Calculated properties

Task: estimate the r²SCAN result for YMgInS4 (Imma, orthorhombic).
Answer: energy above the convex hull 28 meV atom⁻¹, cohesive energy of the solid 4.46 eV/atom and ρ 3.61 g/cc

Task: estimate the r²SCAN result for AgC3O5N5 (P2_1/c, monoclinic).
Answer: 11 component of the elastic stiffness tensor in Voigt notation 20.8 GPa, 12 component of the elastic stiffness tensor in Voigt notation 5.9 GPa, 13 component of the elastic stiffness tensor in Voigt notation 20.5 GPa, 22 component of the elastic stiffness tensor in Voigt notation 12.0 GPa, 23 component of the elastic stiffness tensor in Voigt notation 9.7 GPa and 33 component of the elastic stiffness tensor in Voigt notation 41.9 GPa

Q: What does r²SCAN+rVV10 give for MnPS4 (C2/m, monoclinic)?
A: The formation energy is -0.47 eV/atom.

Task: estimate the r²SCAN+rVV10 result for CoAuTe4 (P2/m).
Answer: rigidity modulus 31.0 GPa, modulus of elasticity in tension 74.3 GPa, Poisson's coefficient ν 0.20, ρ 8.38 g/cc, bulk modulus 37.4 GPa and universal anisotropy index A^U 1.1

Task: estimate the r²SCAN+U shifted to the HSE06 gap result for NaBi2FeO6 (R3, rhombohedral).
Answer: index of refraction at 589 nm for light polarized perpendicular to the c-axis 2.77 and c-axis refractive index at 589 nm 2.58

Task: estimate the r²SCAN result for Ni2Rh6Pt (C2/m, monoclinic).
Answer: formation energy 0.01 eV/atom

Task: estimate the r²SCAN+rVV10 result for Rb3Y2NpSe6 (C2/m, monoclinic).
Answer: me* 0.57 m₀

Task: estimate the r²SCAN+U result for RaCoO2Cl (Cmcm, orthorhombic).
Answer: calculated smallest direct gap 2.19 eV and calculated band-gap energy (incl. SOC) 2.19 eV

Q: What does r²SCAN give for CaAu4Zn2 (I4/mmm, tetragonal)?
A: The interband ε2 at 0.5 eV is 36, the interband ε2 at 0.75 eV is 35, the interband ε2 at 1 eV is 33, the interband ε2 at 1.25 eV is 28, the interband ε2 at 1.5 eV is 28 and the interband ε2 at 2 eV is 21.

Task: estimate the r²SCAN result for Zr3Pd2CuZn3 (P-62m, hexagonal).
Answer: compression modulus 136 GPa

Q: What does r²SCAN+U give for CaFe2O2(AsO4)2 (C2/m, monoclinic)?
A: The calculated band gap is 0.91 eV.

Q: What does r²SCAN give for Zr6CoPt2 (Amm2, orthorhombic)?
A: The 11 component of the elastic stiffness tensor in Voigt notation is 166 GPa, the 12 component of the elastic stiffness tensor in Voigt notation is 103 GPa, the 13 component of the elastic stiffness tensor in Voigt notation is 118 GPa, the 22 component of the elastic stiffness tensor in Voigt notation is 183 GPa, the 23 component of the elastic stiffness tensor in Voigt notation is 109 GPa and the 33 component of the elastic stiffness tensor in Voigt notation is 193 GPa.

Q: What does r²SCAN give for BaPd2Si (P6_3/mmc, hexagonal)?
A: The volume per atom is 22.7 Å³/atom.

Task: estimate the r²SCAN+U shifted to the HSE06 gap result for Rb2CrCl5·H2O (Pnma, orthorhombic).
Answer: refractive index n along [100] at λ = 589 nm 1.69, refractive index nb at 589 nm 1.75 and c-axis refractive index at 589 nm 1.73

Task: estimate the r²SCAN+U result for ScU3O10 (P-1, triclinic).
Answer: NN U–O separation 1.86 angstrom and NN Sc–O separation 2.03 angstrom

Task: estimate the r²SCAN result for MnCoPt3 (Cmcm, orthorhombic).
Answer: average QTAIM atomic volume of Mn 9.6 Å^3, average QTAIM atomic volume of Co 10.4 Å^3 and average QTAIM atomic volume of Pt 17.2 Å^3